{"formula": "gaseous Ni(EtCp)2", "case": "name: bis(ethylcyclopentadienyl)nickel", "xc": "B2GP-PLYP-D3(BJ)//ωB97X-D3(BJ)", "remark": "the singlet is spin-contaminated, so the true gap is probably about twice this", "E(singlet) − E(triplet) [eV]": 0.40}